Computed values

With LAK, we obtain for RhMo [P4/mmm, #123] (-1.6% (001) biaxial strain) a density of electronic states g(E) within roughly 0.2 eV on either side of the Fermi level of 0.495 states/eV per atom and an average vF of 7.746 10⁵ m/s. With HISS, we obtain for Ti3SbO2 [P-3m1] a density of electronic states g(E) within roughly 0.2 eV on either side of the Fermi level of 0.493 states/eV per atom. Calculations on Pd2V [Immm, #71] (-2% (010) biaxial strain) with rev-vdW-DF2 yield a density of electronic states g(E) within roughly 0.2 eV on either side of the Fermi level of 0.787 states/eV per atom and an average vF of 4.320 10⁵ m/s. With DFT (PBEsol), we obtain for PtPdCaGe2 [I-4m2, #119] a density of electronic states g(E) within roughly 0.2 eV on either side of the Fermi level of 0.530 states/eV per atom. Calculations on InAu2AgSb2 [P-4m2, #115] with DFT (PBEsol) yield a density of electronic states g(E) within roughly 0.2 eV on either side of the Fermi level of 0.336 states/eV per atom. With DFT (LDA), we obtain for WTiTe4 [Cm] a density of electronic states g(E) within roughly 0.2 eV on either side of the Fermi level of 0.661 states/eV per atom. With DFT (r2SCAN), we obtain for Ag3Hg4 [I4/mmm, #139] a density of electronic states g(E) within roughly 0.2 eV on either side of the Fermi level of 0.319 states/eV per atom. Calculations on CoFe2B2 [Immm, #71] (under 5 GPa pressure) with N12 yield a density of electronic states g(E) within roughly 0.2 eV on either side of the Fermi level of 0.799 states/eV per atom, a DOS spin polarization near EF of -28.82 % and a largest single-site spin moment (m_max) of 1.532 Bohr magnetons.